First-principles data

| Compound | Symmetry | Functional | Remark | Result |
|---|---|---|---|---|
| Sc6AsP2S3 | C2/m, #12 | TPSS | doubtful: it includes the strain energy of another functional's geometry | formation energy -1.81 eV/atom |
| ordered Al0.5In0.5P0.25As0.75 | C2/m, #12 | DFT-r2SCAN | - | lowest optical phonon at the zone centre (negative if imaginary) 59.93 cm⁻¹ |
| ScAsS4 | P-1 | MACE-MPA-0+D3(BJ) (machine-learned potential) | - | formation energy -0.86 eV/atom |
| Y4Co2Pt2BC | I4/mmm, #139 | GAM | - | formation energy -0.15 eV/atom |